First-principles data

We ran DFT-r2SCAN on tetragonal Na₅Tm₄Si₄O₁₆F (I-4) and found that its Fröhlich coupling constant α for electrons is 2.80, its binding energy of the electron polaron is 168 meV, its electron polaron effective mass is 0.87 mₑ, its hole Fröhlich parameter αh is 10.5 and its effective LO phonon energy ħω_LO is 58 meV.